Simulation summary

## elementary step NiCl2* → NiCl* + Cl* on NiAl(110) (Al/Ni termination, H precoverage 12.8 nm⁻²), 0.94 nm² surface supercell
rev-vdW-DF2 results
remark: the barrier may be too high, as the path starts above the reactants' lowest state; the saddle has no imaginary mode on a rigid slab; the layer rearranges into a higher form than its reference, and a lower one may exist
d(Ni–Cl) at the transition state for the bond being cleaved: 3.13 Å
q_ads(TS), net Bader charge: -1.48 e
zero-point energy correction to the forward activation energy: -0.01 eV